rev-vdW-DF2 run on bond-breaking step MoO₂Cl₂* → MoO₂Cl* + Cl* on oxygen-precovered molybdenum (321), 10.8 O nm⁻², slab area 1.11 × 10⁻¹⁴ cm² per cell (remark: the layer rearranges into a higher form than its reference, and a lower one may exist; further bonds break past the saddle) finished: molybdenum-chlorine distance in the activated complex (bond being broken) = 2.53 Å, magnitude of the imaginary vibrational wavenumber at the saddle point, slab kept rigid = 40 1/cm, net charge on the adsorbate at the saddle point (Bader partitioning) = -2.07 e, zero-point vibrational energy correction to the forward reaction barrier = -0.02 eV